DFT results

Q: What does r2SCAN+rVV10 give for dicarbonyl(methylcyclopentadienyl)(nitrosyl)molybdenum adsorbed on a full inhibitor layer of aniline (bound by aniline → C6H6N* + ½ H2; 2.0 per nm²) on bare W(110) (1.48 nm² cell)?
A: The d$_{min}$(N_molecule–W_surface) is 2.02 Å, the d$_{min}$(C_molecule–W_surface) is 2.05 Å, the Mo height of the precursor above the pristine layer's top heavy atom is 0.0 Å and the adsorbate net charge from Bader analysis is -2.88 e.